[GGA-PBEsol] Nb diffusion along the symmetrical [1-10] tilt boundary (Σ = 3, (112) boundary plane) in body-centred cubic Mo (remark: the same calculation in r2SCAN missed its lab check): activation energy for migration of the Nb–vacancy pair on Mo sites along [1-10] = 1.43 eV, activation energy for migration of the Nb–vacancy pair on Mo sites along [11-1] = 1.29 eV
[RPBE ΔSCF on r²SCAN+rVV10 geometries] Ta(110) (clean surface), surface Ta atom (bonded to 10 Ta, and to 2 C and 2 O of the adsorbate; level with the adsorbate-free surface's top heavy atom) beside the adsorbed product of the step Mo(CO)6 → Mo(CO)5* + CO*, θ = 0.81 nm⁻² (remark: its lab check passed, but had no case like this; the product may have lower forms): EB(Ta 4f7/2) (EF = 0, calibrated to one experimental line) = 22.32 eV, EB(Ta 4f7/2) − EB(substrate Ta 4f7/2) = 0.76 eV
[RPBE//rev-vdW-DF2] dissociation of SiF₄* into SiF₃* and F* on the Si-terminated (112) surface of tetragonal WSi₂ precovered with 9.6 F atoms/nm², periodic surface cell of 1.24 square nanometres (remark: the surface itself rearranges; the layer rearranges into a higher form than its reference, and a lower one may exist; an adsorbed state may be short-lived; may include a further rebuilding of the surface): activation energy of the reverse reaction from the separately adsorbed products = 1.43 eV
[r²SCAN] zinc blende gallium(III) arsenide, oxygen-on-arsenic substitution neighboring a silicon-on-gallium substitution, charge 0, Cs symmetry, local vibrational mode: the highest of 4, shared by the defect's O and Si: mode frequency (harmonic) = 884 cm⁻¹, harmonic mode frequency ω (64-site supercell, Brillouin zone sampled at one point) = 884 cm⁻¹, harmonic wavenumber for ²⁸Si → ³⁰Si isotopic substitution at the Si atom of the defect = 874 cm⁻¹, ω_harm (¹⁶O→¹⁸O at defect O) = 851 cm⁻¹
[r²SCAN+rVV10] uncovered Pt(111) surface, reaction AlMe3 → AlMe2* + Me* (dissociative adsorption), 1.07 nm² simulation cell (remark: its electronic state is in doubt; other bonds change too; the saddle covers only a later part of the step): zero-point-energy correction to the energy barrier from the initial state of the path = -0.01 eV, ZPE(TS) − ZPE(separated reactants) = 0.10 eV
[HSE06 on r²SCAN+rVV10 geometries] wurtzite-type BeO with magnesium substituted on 25% of the cation sites, 0 GPa, one Be₃₆Mg₁₂O₄₈ quasirandom supercell, spatially uniform +P to −P switching through P6_3/mmc: computed Eg (at the transition state) = 6.53 eV
[LAK on r²SCAN geometries] amorphous InGaZnO₄ with a low mass density of 4.75 g cm⁻³, O atom (bonded to 2 In and 1 Zn; 3.13 Å from the defect) at an O vacancy with one H 3.0 Å away (charge -1; as H on metal; the missing O was bonded to 2 In and 1 Zn; the metals nearest to the vacant site are In at 1.4 Å, In at 2.4 Å, Zn at 2.6 Å, Ga at 3.1 Å and In at 3.7 Å) (remark: such values missed their lab check; a learned potential made the glass; metals trap two of the electrons, and in HSE06 such forms are almost never as stable as charge +1): nuclear quadrupole coupling constant C_Q of ¹⁷O = 3.84 MHz
[DD-PBE0 on HSE06 geometries] theta-aluminium oxide, magnesium-on-aluminum substitution neighboring an aluminum vacancy defect, charge -1, spin 3/2, on the Al site with 4 O at a mean 1.77 Å and the Al site with 6 O at a mean 1.93 Å, about Cs symmetry, nucleus: O with 2 Al at 1.90 Å, with the most spin (remark: the ground state is unsure): isotropic ¹⁷O HFCC = -17.7 MHz, anisotropic part b of the ¹⁷O hyperfine interaction (A∥ = a_iso + 2b) = -45.2 MHz, ¹⁷O CQ = -15.8 MHz, Voronoi atomic spin population ρ = 0.925 electrons
[r²SCAN] InAlP2 (P-4m2) with Si on 6.25% of the In sites (6.8×10²⁰ cm⁻³), ordered alloy, periodic array of neutral dopants, at the undoped r2SCAN lattice, no spin-orbit coupling (remark: not checked against measurements; the sampled k-points may miss some valleys): Fermi energy measured from the bottom of the conduction band = 0.222 eV
[HSE06 on r²SCAN geometries] amorphous Ga₂O₃, H atom (neighbours Ga at 1.69 Å (which has 3 O), Ga at 1.79 Å (3 O); nearest O at 2.66 and 2.82 Å) at an O vacancy holding one H (charge +1; as H on metal; the missing O was bonded to 3 Ga; nearest metals Ga at 1.7 Å, Ga at 1.9 Å, Ga at 2.8 Å, Ga at 2.9 Å and Ga at 3.2 Å) (remark: such values missed their lab check, which had only other elements; a learned potential made the glass): ²H quadrupole coupling constant C_Q = 0.068 MHz, η (EFG) = 0.37
[GGA-PBEsol] interfacial diffusion of Hf at the Rh(111)/α-quartz SiO₂(0001) coincidence interface with O termination, 13:4 lattice match, 13.9° rotation, strains of -1.5% and -1.5% in SiO₂ (remark: the same calculation in r2SCAN missed its lab check; an idealized interface; metastable, as the host can rebuild around the defect): energy of the Hf–vacancy complex on Rh sites above the most stable Hf configuration there = 0.40 eV, relative energy of the Hf interstitial or interstitialcy, referenced to the most stable Hf state there = 0.20 eV
[HSE] c-silicon, gold substitutional neighboring carbon at an interstitial site, total magnetization (μB): 1 for q = 0, 0 for q = -1 (remark: the spin is unsure; the same atoms are lower as another defect; may be a broken-symmetry spin state; such energies were too low in their lab check): vertical optical emission energy, conduction band to defect, charge 0 before capture = 0.46 eV, vertical absorption energy for exciting an electron from the defect at charge -1 to the conduction band = 0.65 eV, vertical PL energy, valence band hole captured by the defect at q = -1 = 0.50 eV, optical ionization energy (vertical) for hole detrapping from charge 0 = 0.68 eV
[HSE] hexagonal germanium oxide, nitrogen-on-oxygen substitution neighboring hydrogen at an interstitial site, charge +1, spin 1/2, about C1 symmetry, nucleus: Ge with 3 O at 1.71 to 1.73 Å and 1 N at 1.91 Å, 1.91 Å from the atom with the most spin, mean of 2 alike (remark: the isotropic part lacks core polarization): ⁷³Ge isotropic HF parameter a = 13.0 MHz, b(⁷³Ge) (hyperfine tensor with A∥ = a + 2b) = 0.61 MHz
[r²SCAN-D4/SMD//B3LYP-D4] aqueous cleavage of the Si-B bond of Si(OH)3-BH3⁻ (a cluster model of boron-doped silicon) by F⁻, explicit solvation by 3 extra waters, 1 molar etchant, dissociative channel (remark: this method missed its lab check; continuum solvation is poor at so high a charge): free energy of the product complex with respect to the isolated reactants at 25 °C = -80.6 kJ/mol
[LAK on r²SCAN geometries] a-GaZnO (Ga:Zn = 1:1), O atom (bonded to 2 Ga and 1 Zn; 2.79 Å from the defect) (the lower in coupling of 2 such) at an O vacancy with one H 3.9 Å away (charge -1; as H on metal; the missing O was bonded to 3 Ga; the metals nearest to the vacant site are Ga at 1.3 Å, Ga at 1.5 Å, Zn at 1.8 Å, Zn at 3.2 Å and Zn at 3.3 Å) (remark: such values missed their lab check; a learned potential made the glass; metals trap two of the electrons): nuclear quadrupole coupling constant C_Q of ¹⁷O = 4.50 MHz
[r²SCAN + defect scattering theory] Al3Ni (space group Pnma), added Al atom, having taken the site of one Ni, which it pushed off (remark: not checked against measurements; less reliable, as a host atom has left its site): orientationally averaged specific residual resistivity (dilute limit) = 19.9 μΩ cm per at.%, dρ_0,a/dc (c → 0) = 22.8 μΩ cm per at.%, Δρ0,b/c in the dilute limit = 17.4 μΩ cm per at.%, residual resistivity increase per at.% of defects along [001], dilute limit = 19.4 μΩ cm per at.%
[HSE] monoclinic hafnium dioxide (space group No. 14), aluminum-on-hafnium substitution neighboring a scandium-on-hafnium substitution, -1 charge state, S = 1/2, symmetry close to C1 (remark: this charge is never the stable one): sum of Al atomic spin populations = -0.01 electrons, sum of Hf atomic spin populations = -0.02 electrons, sum of O atomic spin populations = 1.02 electrons, sum of Sc atomic spin populations = 0.01 electrons
[r²SCAN] Ru2Al3 (space group I4/mmm), free-standing 2.86 nm thick (001) film, 20 atomic layers, both faces Al-terminated and cut 1.26 Å above the next Ru layer (remark: this method missed its lab check on elements' work functions): electron work function = 3.29 eV
[a mean-field microkinetic model on r²SCAN+rVV10//rev-vdW-DF2 (worse than guessing on published processes)] thermal ALD of TiSi2 on Si-terminated C49-TiSi2(021) (axes a < c < b) from Ti(CH3CH(CH3)O)4, then SiCl4, then H2, doses: 10 Pa for 2 s then 100 Pa for 10 s then 100 Pa for 10 s, with 5 s purges (remark: this model missed its lab check; growth from the precursor alone may be false; the model has no sink for the precursor's carbon, so any that stays limits growth; no growth of TiSi2, with solid TiC favoured; that may be false, as this functional puts deposition too far uphill): net growth per cycle (GPC) of Si at 300 °C = 0.0097 atoms/nm², net growth per cycle (GPC) of Ti at 300 °C = 0.0098 atoms/nm²
[rev-vdW-DF2] the reaction NiCp(NO)* → Ni(cyclo[CCHCHCHCH])(NO)* + H* on Ni/Si-terminated NiSi(111) precovered with 4.3 I per nm², 1.16 nm² cell (remark: this method missed its lab check on clean surfaces' barriers; the layer rearranges into a higher form than its reference, and a lower one may exist; the barrier may be too high, as the path starts above the reactants' lowest state): energy barrier for the surface reaction from the adsorbed initial state = 2.16 eV
[HSE06 on r²SCAN geometries] amorphous In-Ga-Zn oxide (In:Ga:Zn = 3:2:1), In atom (bonded to 6 O; 2.92 Å from the defect) at an O vacancy (charge +2; the missing O was bonded to 4 In; nearest metals In at 2.3 Å, In at 2.5 Å, In at 2.6 Å, In at 2.9 Å and In at 3.2 Å) (remark: such values missed their lab check, which had only other elements; a learned potential made the glass): indium-115 quadrupolar coupling C_Q = 209 MHz
[HSE] wurtzite aluminum nitride (space group No. 186), hafnium-on-aluminum substitution neighboring a silicon-on-aluminum substitution, lowest-energy structure taken separately for each charge (remark: not checked against measurements): ΔEf (q = -1, EF = E_VBM) at a hydrostatic volume change ΔV/V0 = -1.5% = 244 meV, ΔEf (q = -1, EF = E_VBM) at a hydrostatic volume change ΔV/V0 = +1.5% = -241 meV, ΔE_form (-2% biaxial strain, (001) plane, q = -1, EF at VBM) = 541 meV, ΔE_form (+2% biaxial strain, (001) plane, q = -1, EF at VBM) = -575 meV, change in defect formation energy at -1% strain under uniaxial stress along [100] for charge state -1, most favorable orientation, Fermi level at the VBM = 95 meV, change in defect formation energy at +1% strain under uniaxial stress along [100] for charge state -1, most favorable orientation, Fermi level at the VBM = -114 meV
[r²SCAN] lithium interstitial in amorphous Ti₃₈B₂₅N₃₇, largest interstitial voids as initial sites, relaxed, arithmetic mean over sites (remark: this method missed its lab check; a learned potential made the glass; other atoms move most in some hops; single hops understate the barrier to diffusion): migration barrier of the lowest-energy single hop, relative to its starting site = 1.23 eV, solution energy at the saddle point of the lowest-barrier hop, relative to bulk Li = 0.41 eV
[rev-vdW-DF2] reaction AlH3(N(CH3)3)* → AlH2(N(CH3)3)* + H* on Al/Ir-terminated IrAl(110) precovered with 9.8 F per nm², periodic surface cell of 1.02 square nanometres (remark: this method missed its lab check on clean surfaces' barriers; the layer has a lower arrangement that the search missed; the surface itself rearranges; counts from the reactant's rearranged layer; the top may be too high, as its layer is in a higher form than the reactant's; the search may have missed a lower arrangement of the layer; may include a further rebuilding of the surface): Ea,app (from the gas-phase reactant) = -4.52 eV
[HSE06 ΔSCF on r²SCAN geometries] a-GaZnO (Ga:Zn = 1:2), Zn atom (with a share of the trapped electrons; neighbours O at 1.97, 2.05 and 2.22 Å; nearest metal Zn at 2.34 Å; 2.39 Å from the defect) at interstitial H (charge -1; as a hydroxyl; nearest metals Zn at 2.2 Å, Zn at 2.4 Å, Zn at 2.4 Å, Zn at 2.4 Å and Zn at 2.7 Å) (remark: not checked against measurements; a learned potential made the glass; metals trap two of the electrons, and in HSE06 such forms are almost never as stable as charge +1; includes a lasting rearrangement of the glass; without the cell's charged background, about 0.2 eV higher per unit of positive charge): Zn 2p core-level binding energy shift relative to the Zn average in the defect-free film = -0.53 eV
[DD-RSH-CAM] polar orthorhombic zirconium oxide, lanthanum-on-zirconium substitution (remark: less sure for a partly filled d or f shell; this method missed its lab check): (+1/-1) thermodynamic transition level below the conduction band edge = 4.84 eV
[r²SCAN] a Ga dangling bond (backed by three N) near the interface of SiO2 on the polar faces of Al0.25Ga0.75N, 0.6 Å into the Al0.25Ga0.75N from interface 1, the metal face, (0001), of Al0.25Ga0.75N against SiO2, total charge 0, reaction: among the atoms of Ga-H + HF, a step that breaks Ga-H and F-H and forms Al-F and H-H (remark: one path at one site in one model; a more direct path may be much lower; an end point may not be fully relaxed; not checked against measurements): TS energy vs. isolated neutral passivated site + HF(g) = -0.60 eV
[r²SCAN+rVV10] an NbOI2-type monolayer of NbOClI (Cl above, I below), relaxed from a polar start (remark: this method missed its lab check): metal off-center displacement along the metal–oxygen chain axis = 0.109 angstrom
[r²SCAN+rVV10] Cl₂ on θ-TaN(0001) capped by one full layer of NH standing in for the next N layer, intact molecule, surface coverage 1.12 nm^-2 (remark: an idealized termination; at best metastable, as a reacted form is lower in r2SCAN+rVV10): shortest H-bond distance r(H···Cl), surface N-H donor = 2.41 angstrom, largest Cl-Cl bond length change upon adsorption = 0.231 angstrom
[rev-vdW-DF2] atomic C on the Al-terminated NiAl(100) surface, 1.5 C atoms/nm², most stable site (remark: this method missed its lab check on pure metals; the clean slab may be magnetic): C adatom binding energy (gas reference: CH₄ − 2 H₂, exothermic negative) = 1.11 eV
[r²SCAN with semicore states] a-GaZnO (Ga:Zn = 1:5), O atom (bonded to 4 Zn at 1.94 to 2.12 Å), pristine structure from quench run 7 (remark: such values missed their lab check; a learned potential made the glass): nuclear quadrupole coupling constant C_Q of ¹⁷O = -2.41 MHz
[r²SCAN+rVV10//rev-vdW-DF2] the reaction CC(O)O* → CO2* + C* on Rh(100) (remark: the same calculation in rev-vdW-DF2 missed its lab check): energy barrier for the surface reaction from the adsorbed initial state = 0.37 eV